compound	system	method	remark	shortest W_ads–Ru_surf bond distance [angstrom]
WCl₅ on clean Ru(0001)	molecularly adsorbed at 0.99 per nm²	vdW-DF2	at best metastable, as a reacted form is lower in r2SCAN+rVV10	2.55